* reaction Ta((CH3)3CN)(NH3)* → Ta((CH3)3CNH)(NH2)* on N-terminated ε-TaN(10-11): rev-vdW-DF2 (remark: this method missed its lab check; a much lower path may exist) activation barrier from the adsorbed reactant 1.25 eV
* ZnSe (space group F-43m, No. 216), shear displacement of 1/6[11-2] across the (111) slip plane, glide set, on the plane adjacent to a pre-existing intrinsic stacking fault, as in twinning: PBEsol on r2SCAN geometries (remark: not checked against measurements) unstable stacking fault energy (relaxed only along the normal, relative to the perfect crystal) 760 mJ/m², fault energy after the whole slip (relaxed only along the normal, relative to the perfect crystal) 18.4 mJ/m²
* gas-phase reaction TeH(nPr) → TeH + nPr: CCSD(T)//PBE0-D3(BJ) (remark: spin-orbit coupling is treated only roughly) bond dissociation enthalpy at 298 K 218.2 kJ/mol
* amorphous SiOCN containing 11 atomic percent hydrogen (modeled as Si40O40N18C10H14), reaction Si-N + H2O → Si-OH + H-N of one molecule with one Si-N bond, one representative 1.72 Å bond, attacked Si coordinated by 2 O and 2 N, leaving N by 3 Si at 122° and 127° to that bond: transition-state theory on r2SCAN+rVV10 (remark: not checked against measurements; the glass is a bond-switching model; the attacked bond doesn't fully break; no tunnelling or back reaction) log10 of the prefactor in s⁻¹ (including the zero-point term, 25 °C) 13.9, log10 of the rate constant in s⁻¹ (once the molecule is beside the bond, 400 °C) 0.3, log10 of the rate per bond in s⁻¹ (in equilibrium with the gas at 1 bar, 400 °C) -4.7, log10 of the prefactor in s⁻¹ (including the zero-point term, 400 °C) 12.9, log10 of the rate constant in s⁻¹ (once the molecule is beside the bond, 900 °C) 5.3, log10 of the rate per bond in s⁻¹ (in equilibrium with the gas at 1 bar, 900 °C) -0.5
* N diffusion toward the bulk at the Rh(111) surface, N coverage 10.6 nm⁻² (6 per cell), least strongly bound atom, lowest-energy subsurface site at depth ≤ 2.15 Å → lowest-energy site at depth 2.15–4.3 Å, others stay on the surface: BEEF-vdW on rescaled rev-vdW-DF2 geometries (remark: not checked against measurements) overall barrier (without zero-point energy) 1.31 eV
* GaMe3 adsorbed on Si(111), with one CH3 on each top Si atom, coverage 0.87 per nm², intact: r2SCAN+rVV10 net Bader charge on the adsorbate -0.02 e, vacuum level shift on adsorption 0.13 eV
* bare C54-TiSi2(001), MoO2Cl2 adsorbed on a full inhibitor layer of pyridine (bound by pyridine → C5H4N* + H*; 3.8 per nm²), less one molecule per cell,, 1.57 nm² cell: transition-state theory on rev-vdW-DF2//r2SCAN+rVV10 (remark: not checked against measurements; the slab has a lower form; with estimated vibrations) Arrhenius activation energy of molecular desorption (400 °C) 1.38 eV, log10 of the rate constant of molecular desorption in s⁻¹ (250 °C) 4.6, log10 of the rate constant of molecular desorption in s⁻¹ (400 °C) 7.6, log10 of the rate constant of molecular desorption in s⁻¹ (550 °C) 9.4
* reduced-density amorphous InGaZnO4 (ρ = 5.53 g cm⁻³), In atom (bonded to 5 O at 2.04 to 2.24 Å), defect-free, melt-quenched sample 4: HSE06 on r2SCAN geometries (remark: such values missed their lab check, which had only other elements; a learned potential made the glass; the sign means little, as η is near 1) quadrupole coupling C_Q of ¹¹⁵In -403 MHz